According to PBEsol, a kink in the [11̄1]-oriented step on the (110) surface of Ta (Im3̄m, no. 229) (unreconstructed, from the vicinal (17 14 -5) surface with kinks 12.3 Å apart and terraces 9.6 Å wide, for the Ta atom with 7 neighbours within 3.41 Å) has an outward relaxation perpendicular to the vicinal surface relative to the bulk-terminated position of -0.29 Å, an average relative bond-length change Δd/d_bulk of -4.7 % and an εd − EF (occupied states only) of -1.49 eV.
At the r2SCAN level, TiO₂(111) surface (P4₂/mnm, no. 136) (rutile-type structure, 15.3 Å slab, relaxed in the 1×1 cell, a corrugated cut whose sides interlock by 0.24 Å, with O outermost on both sides, on one of the slab's two faces, for the Ti atom 1.03 Å below the outermost atom) (remark: may depend on the slab's thickness; the clean faces are a reconstruction, which may need heat to form) shows an atomic displacement along the outward surface normal from the bulk-truncated position of -0.68 Å, an in-plane displacement from the bulk position of 1.79 Å, a Bader charge of 2.32 e and a shortest titanium-oxygen distance of 1.812 Å.
At the r2SCAN level, PtCoO₂(0001) surface (R3̄m, no. 166) (delafossite structure, 17.8 Å slab, relaxed in the 1×1 cell, cut between atomic planes 2.00 Å apart, with O outermost on one side and Pt on the other, on the side cut with Pt outermost, for the outermost Pt atom) (remark: r2SCAN probably overstates the clean faces' magnetism) shows an atomic displacement along the outward surface normal from the bulk-truncated position of 0.14 Å, an in-plane displacement from the bulk position of 0.01 Å, a Bader charge of 0.19 e, a shortest platinum-oxygen distance of 2.141 Å and a magnetic moment on the atom of 0.95 Bohr magnetons.
At the PBEsol level, the step running along the [1̄21̄0] direction on the (101̄0) facet of Co (P6₃/mmc, no. 194) (unreconstructed, terrace ending in a close pair of planes, one layer high, from the vicinal (20-21) surface with terraces 7.9 Å wide, second lowest-energy edge termination in PBEsol, whose least coordinated atom is Co with 6 neighbours, mean over the Co atoms with 10 neighbours within 2.92 Å) shows an outward relaxation perpendicular to the vicinal surface relative to the bulk-terminated position of 0.02 Å, an average relative bond-length change Δd/d_bulk of -0.4 %, an εd − EF (occupied states only) of -2.16 eV and a magnetic moment on the atom of 1.67 Bohr magnetons.
At the r2SCAN+rVV10 level, the (10-10) surface of HfS2 (P-3m1) (1T polytype, 15.7 Å slab, relaxed in the 1×1 cell, cut between atomic planes 1.05 Å apart, with S outermost on both sides, for the S atom 2.21 Å below the outermost atom) (remark: may depend on the slab's thickness) shows an atomic displacement along the outward surface normal from the bulk-truncated position of 0.06 Å, an in-plane displacement from the bulk position of 0.13 Å, a Bader charge of -1.12 e and a shortest sulfur-hafnium distance of 2.496 Å.
At the r2SCAN level, LiNbO₃(101̄0) surface (R3c, no. 161) (LiNbO3-type structure, 13.3 Å slab, relaxed in the 1×1 cell, cut between atomic planes 1.13 Å apart, with O outermost on both sides, on one of the slab's two faces, for the Li atom 0.76 Å below the outermost atom) (remark: a lower magnetic state may have been missed; a lower structure may be missing; may depend on the slab's thickness) shows an atomic displacement along the outward surface normal from the bulk-truncated position of 0.19 Å, an in-plane displacement from the bulk position of 0.16 Å, a Bader charge of 0.91 e and a shortest lithium-oxygen distance of 1.902 Å.
According to r2SCAN, BaTiO₃(101) surface (P4mm, no. 99) (tetragonal perovskite structure, 17.2 Å slab, relaxed in the 1×1 cell, cut between atomic planes 0.05 Å apart, with O outermost on both sides, on one of the slab's two faces, for the O atom 1.16 Å below the outermost atom) (remark: in r2SCAN the structure is unstable, or nearly so, even before it's strained; may depend on the slab's thickness) has an atomic displacement along the outward surface normal from the bulk-truncated position of 0.05 Å, an in-plane displacement from the bulk position of 0.30 Å, a Bader charge of -1.33 e and a shortest oxygen-titanium distance of 2.026 Å.
At the r2SCAN level, SiO₂(011̄1) surface (P3₁21, no. 152) (α-quartz structure, 16.7 Å slab, relaxed in the 1×1 cell, cut between atomic planes 0.94 Å apart, with O outermost on both sides, for the Si atom 0.92 Å below the outermost atom) (remark: the slab may have begun to change phase, so it may depend on the thickness; the clean faces are a reconstruction, which may need heat to form; may depend on the slab's thickness; the indices depend on the axes' setting, which may be turned 180° about c from the usual one) shows an atomic displacement along the outward surface normal from the bulk-truncated position of -0.52 Å, an in-plane displacement from the bulk position of 0.40 Å, a Bader charge of 3.23 e and a shortest silicon-oxygen distance of 1.612 Å.
At the r2SCAN+rVV10 level, C(112̄0) surface (P6₃/mmc, no. 194) (graphitic structure, 16.0 Å slab, relaxed in the 1×1 cell, cut between atomic planes 1.23 Å apart, for the outermost C atom) (remark: may depend on the slab's thickness; the clean faces are a reconstruction, which may need heat to form) shows an atomic displacement along the outward surface normal from the bulk-truncated position of -0.36 Å, an in-plane displacement from the bulk position of 1.08 Å, a Bader charge of 0.00 e and a closest C–C separation of 1.381 Å.
At the r2SCAN level, SrF₂(110) surface (Fm3̄m, no. 225) (fluorite-type structure, 16.4 Å slab, relaxed in the 1×1 cell, cut between atomic planes 2.05 Å apart, with Sr and F outermost on both sides, for the F atom 2.05 Å below the outermost atom) shows an atomic displacement along the outward surface normal from the bulk-truncated position of -0.01 Å, an in-plane displacement from the bulk position of 0.00 Å, a Bader charge of -0.85 e and a shortest fluorine-strontium distance of 2.403 Å.